graphite(0001) surface, recoil ejection of C from the surface, kick along the outward normal to the C atom, which has 3 C-C bonds to the surface and is outermost, 1.30 nm² cell at 0 K | r2SCAN molecular dynamics (remark: not checked against measurements) | outward kinetic energy of escaped carbon (estimated, 21.86 eV recoil): 1.42 eV | outward kinetic energy of escaped carbon (estimated, 22.9 eV recoil): 3.31 eV